Computed values

H-type La$_2$Si$_2$O$_7$ (space group P$\bar{1}$, triclinic) was studied in r2SCAN+U, at the ground state's structure, where its estimated E$_C$ − E_5d(Ce³⁺) equals 1.02 eV.
Ba2MgSi2O7 (space group C2/c) was studied in r2SCAN+U, at the ground state's structure, where its estimated E$_C$ − E_5d(Ce³⁺) equals 1.13 eV.
GdHBrF (space group R$\bar{3}$m, rhombohedral) was studied in PBEsol, at the ground state's structure, where its estimated E$_C$ − E_5d(Ce³⁺) equals 0.55 eV.
RbYO$_2$ (space group R$\bar{3}$m, rhombohedral) was studied in r2SCAN+U, at the ground state's structure, where its estimated E$_C$ − E_5d(Ce³⁺) equals 0.33 eV.
Within r2SCAN+U, at the ground state's structure, Gd$_3$Ga$_5$O$_{12}$ garnet is found to have an estimated E$_C$ − E_5d(Ce³⁺) of -0.26 eV.
Within r2SCAN+U, at the ground state's structure, KNa₂GdBr₆ (space group No. 146) is found to have an estimated E$_C$ − E_5d(Ce³⁺) of 0.95 eV.
Na$_3$GdI$_3$Br$_3$ (space group R3, rhombohedral) was studied in r2SCAN+U, at the ground state's structure, where its estimated E$_C$ − E_5d(Ce³⁺) equals 0.74 eV.
GdICl$_2$ (space group P2$_1$/m, monoclinic) was studied in PBEsol, at the ground state's structure, where its estimated E$_C$ − E_5d(Ce³⁺) equals 0.64 eV.
BaSiF$_6$ (space group R$\bar{3}$m, rhombohedral) was studied in r2SCAN+U, at the ground state's structure, where its estimated E$_C$ − E_5d(Ce³⁺) equals 2.73 eV.
Within PBEsol, at the ground state's structure, Ca$_4$ZnO$_5$ (space group I4, tetragonal) is found to have an estimated E$_C$ − E_5d(Ce³⁺) of -0.28 eV.
Gd(CN$_2$)Cl (space group P2$_1$/m, monoclinic) was studied in r2SCAN+U, at the ground state's structure, where its estimated E$_C$ − E_5d(Ce³⁺) equals 0.14 eV.
Within r2SCAN+U, at the ground state's structure, BaCaCl$_4$ (space group P2/c, monoclinic) is found to have an estimated E$_C$ − E_5d(Ce³⁺) of 2.47 eV.
Within r2SCAN+U, at the ground state's structure, α-Y$_2$Si$_2$O$_7$ is found to have an estimated E$_C$ − E_5d(Ce³⁺) of 0.68 eV.
Within PBEsol, at the ground state's structure, Cs$_3$Sr$_2$H$_7$ (space group I4/mmm, tetragonal) is found to have an estimated E$_C$ − E_5d(Ce³⁺) of 1.50 eV.
Ba$_2$HfO$_4$ (space group I4/mmm, tetragonal) was studied in PBEsol, at the ground state's structure, where its estimated E$_C$ − E_5d(Ce³⁺) equals 0.06 eV.
Within PBEsol, at the ground state's structure, weberite-type La$_3$TaO$_7$ (space group Cmcm, orthorhombic) is found to have an estimated E$_C$ − E_5d(Ce³⁺) of -0.01 eV.